Ti<sub>3</sub>C<sub>2</sub>P(10-10) surface (P6<sub>3</sub>/mmc)
functional: r2SCAN
remark: on (10−10), O next to Ti, H to C and Ti
r²SCAN barrier height ΔE‡ for dissociating adsorbed H<sub>2</sub>O: 0.55 eV
energy of the H<sub>2</sub>O dissociation transition state with the r2SCAN functional: -0.3 eV

Mo<sub>2</sub>Ga<sub>2</sub>C(0001) surface (P6<sub>3</sub>/mmc)
functional: r2SCAN
remark: on (0001), nearest to Ga
r²SCAN barrier height ΔE‡ for dissociating adsorbed H<sub>2</sub>O: 0.33 eV
adsorption energy ΔE<sub>ads</sub> of H<sub>2</sub>O dissociated into neighboring fragments, calculated with r2SCAN: -1.55 eV
energy of the H<sub>2</sub>O dissociation transition state with the r2SCAN functional: -0.358 eV

La<sub>2</sub>GeS(100) surface (I4<sub>1</sub>/amd)
functional: r2SCAN
remark: on (100), O next to La, H to Ge and La
r²SCAN barrier height ΔE‡ for dissociating adsorbed H<sub>2</sub>O: 0.50 eV
energy of the H<sub>2</sub>O dissociation transition state with the r2SCAN functional: -0.32 eV
adsorption energy ΔE<sub>ads</sub> of H<sub>2</sub>O dissociated into neighboring fragments, calculated with r2SCAN: -1.15 eV

ThPb<sub>3</sub>(111) surface (Pm-3m)
functional: r2SCAN
remark: on (111), O next to Th, H to Pb and Th
r²SCAN barrier height ΔE‡ for dissociating adsorbed H<sub>2</sub>O: 0.68 eV
adsorption energy ΔE<sub>ads</sub> of H<sub>2</sub>O dissociated into neighboring fragments, calculated with r2SCAN: -1.24 eV
energy of the H<sub>2</sub>O dissociation transition state with the r2SCAN functional: -0.184 eV